Simulation summary

PBEsol run on Ga6Se7 in No. 11, P = 8 GPa finished: volume strain εV = -11.30 %
r²SCAN run on HfW in No. 123 finished: volume per atom = 19 Å³/atom
r²SCAN run on ordered Ge0.25Si0.75O2 in No. 12, (010) in-plane biaxial strain of +2%, no out-of-plane cell relaxation finished: average nearest-neighbour interatomic distance = 1.781 angstrom, shortest Ge–neighbor distance in the first coordination shell = 1.862 angstrom, maximum first-shell Ge–neighbour separation r_max = 1.942 angstrom
PBEsol run on MoReTe4, 2D form finished: workfunction = 4.4 eV
HSE03 run on InGa2As3 in No. 186 finished: theoretical E_gap = 0.5 eV
PBE run on Ho2Fe12P7 in No. 174 finished: volume per atom = 12 Å³/atom
PBEsol run on cubic perovskite caesium calcium fluoride (remark: doubtful) finished: volume per atom = 18 Å³/atom
PBE+D3+SOC run on diindium monoxide (In2O) in No. 224 finished: average DOS within approximately ±0.2 eV of the Fermi level = 0.552 states/eV per atom